Calculated properties

Compound & Symmetry & Case & Theory & Remark & Result \\
\hline
reaction Ti(N(CH3)2)2Cl2* + H* → Ti(N(CH3)2)Cl2* + HN(CH3)2* on Al-terminated Al3Ti(110) precovered with 17.1 H per nm² & - & surface cell area 1.4 nm² & harmonic transition-state theory on r2SCAN+rVV10//rev-vdW-DF2 & the same calculation in rev-vdW-DF2 missed its lab check on clean surfaces' barriers; the layer rearranges into a higher form than its reference, and a lower one may exist; the surface itself rearranges; the search may have missed a lower arrangement of the layer; may be too fast, as any rise to the separated fragments isn't counted & log10 of the forward rate constant in s⁻¹ (200 °C, per site at unit coverages) -2.9; log10 of the forward rate constant in s⁻¹ (300 °C, per site at unit coverages) -0.1; log10 of the forward rate constant in s⁻¹ (400 °C, per site at unit coverages) 1.8 \\
hydroxylated (001) surface of anatase TiO$_2$ with 4.7 terminal OH groups per nm² & - & C atom (in C3H9O3Ti; bonded to 3 H and O; one of 3 alike) of the adsorbed product of the step O-H* + Ti(OMe)4 → O-Ti(OMe)3* + MeOH, 0.78 nm⁻² coverage & r2SCAN+rVV10 & the real surface's full reconstruction is left out; the product may have lower forms & bond length C-H 1.09 Å; bond length C-O 1.42 Å; height above the adsorbate-free surface's top heavy atom 1.3 Å \\
tetragonal ZnMgSe$_2$ & P$\bar{4}$m2, No. 115 & W incorporated on the Mg sublattice, ordered phase of the alloy & r2SCAN+rVV10 & this charge state isn't settled & distance from the W atom to its nearest neighbour, Se (charge 0) 2.50 Å; displacement of the W atom from the lattice site (charge 0) 0.17 Å; distance from the W atom to its nearest neighbour, Se (charge -1) 2.51 Å; displacement of the W atom from the lattice site (charge -1) 0.54 Å \\
hydroxylated α-cristobalite SiO$_2$(101) (single silanols, 4.9 OH/nm²) & - & Si atom (in C6H18Cl2GeSbSi2; bonded to 3 C and Sb; one of 2 alike) of the adsorbed product of the step O-GeCl3* + Sb(SiMe3)3 → O-GeCl2(Sb(SiMe3)2)* + SiMe3Cl (earlier: GeCl4 binds at O-H and loses Cl as HCl), 0.61 nm⁻² coverage & r2SCAN on r2SCAN+rVV10 geometries & the product may have lower forms; less sure, as electrons probably drifted into a level that the hole pulls down & Bader charge of Si (with the core hole, counting its charge) 1.22 e; adsorbate's gain of Bader electrons with the core hole (which overstates the charge transfer) 0.09 \\
polar o-HfO$_2$ with 6.25% of the cations replaced by Y and 1.56% of the O sites left vacant as compensation & - & (111) layer under equibiaxial strain of -1%, one Hf$_{30}$Y$_2$O$_{63}$ special quasi-random cell, domain-wall-free switching with interchange of spacer and polar sublayers & r2SCAN meta-GGA & the same calculation in r2SCAN+rVV10 missed its lab check; real films switch at far lower fields & intrinsic coercive field from the path's steepest slope (forward) 14.1 MV/cm; intrinsic coercive field from the path's steepest slope (backward) 11.4 MV/cm \\
cubic MgO (magnesium oxide) & Fm$\bar{3}$m, No. 225 & Na incorporated on the Mg sublattice neighboring interstitial H, charge -1, spin 1/2, about C3v symmetry, nucleus: Mg with 6 O at 2.05 to 2.14 Å, 3.45 Å from the atom with the most spin, mean of 6 alike & r2SCAN on HSE06 geometries & this charge is never the stable one & quadrupole coupling eQVzz/h of ²⁵Mg -2.67 MHz; net spin on the atom (in its Voronoi cell) 0.002 electrons \\
amorphous gallium zinc oxide with an atomic Ga:Zn ratio of 1:5 & - & O atom (bonded to 1 Ga and 2 Zn at 1.82 to 1.97 Å) (the higher in coupling of 2 such), pristine, quenched model 4 & HSE06 on r2SCAN geometries & such values missed their lab check; a learned potential made the glass & quadrupole coupling C_Q of ¹⁷O 5.88 MHz \\
β-Si$_3$N$_4$(0001) with 6.0 OH/nm² and 6.0 NH/nm² & - & band of the antisymmetric Si-N stretch of NH bonded to two Si (mixed with the bend of OH bonded to Si; one mode per cell) at the reacting site after the step O-H* + HfCl4 → O-HfCl3* + HCl, cell area 1.5 nm² & r2SCAN+rVV10 & such values missed their lab check in r2SCAN+rVV10; the product may have lower forms & harmonic wavenumber 951 cm-1 \\